First-principles data

With DFT (r2SCAN), we obtain for Te on As's site next to Zn on Ga's site in CuAu-I ordered InGaAs2 (P-4m2) (In and Ga in alternate (001) planes (the real alloy is mostly random), charge 0) (remark: such values missed their lab check, which had only other elements; one k-point can split like atoms by about 0.3 eV) a defect-induced change in the 2p binding energy of one gallium atom 3.5 Å from the center of the defect (initial-state model, relative to the perfect crystal) of 0.19 eV, an initial-state In 3d BE shift vs. the perfect crystal (avg. of 2 atoms, 3.5 Å from defect center) of 0.21 eV, an initial-state Ga 2p BE shift vs. the perfect crystal (avg. of 2 atoms, 4.3 Å from defect center) of -0.06 eV, a defect-induced change in the 3d binding energy of one indium atom 4.4 Å from the center of the defect (initial-state model, relative to the perfect crystal) of -0.05 eV, an initial-state In 3d BE shift vs. the perfect crystal (avg. of 2 atoms, 5.1 Å from defect center) of -0.10 eV and a defect-induced change in the 2p binding energy of one gallium atom 5.2 Å from the center of the defect (initial-state model, relative to the perfect crystal) of -0.14 eV.

Calculations on interstitial iridium in gallium monoarsenide (GaAs) (net charge -1 e) with DFT (r2SCAN) (remark: such values missed their lab check, which had only other elements; one k-point can split like atoms by about 0.3 eV) yield a defect-induced change in the 2p binding energy of one gallium atom 0.5 Å from the center of the defect (initial-state model, relative to the perfect crystal) of -0.48 eV, a Ga 2p binding energy shift from the defect-free crystal in the initial-state approximation, for one atom 3.0 Å from the defect centre (lower value of 2 site types at this distance) of -0.69 eV, an initial-state Ga 2p core-level binding energy shift relative to the pristine crystal for an atom 3.0 Å from the defect center (higher value of 2 inequivalent site types at that distance) of -0.54 eV, a defect-induced change in the 2p binding energy of one gallium atom 3.1 Å from the center of the defect (initial-state model, relative to the perfect crystal) of -0.48 eV, an initial-state Ga 2p BE shift vs. the perfect crystal (avg. of 2 atoms, 5.5 Å from defect center) of -0.23 eV and a defect-induced change in the 2p binding energy of one gallium atom 5.6 Å from the center of the defect (initial-state model, relative to the perfect crystal) of -0.22 eV.